Calculated properties

When the third intermediate in the aqueous oxidation of the In-P bond of In(OH)2(H2O)-PH2 (a cluster model of InP) by H2O2 (2 further explicit waters, etchant at 1 mol/L, multistep oxidation; at this point: with the bond whole and a new group other than water on the metal after the oxidant has split) is calculated with ωB97M-V/SMD//B3LYP-D4, the In(central)–P(leaving) Wiberg index is 0.69, the IAO charge on the central In atom is 1.37 e and the IAO atomic charge on the departing P atom is 0.87 e.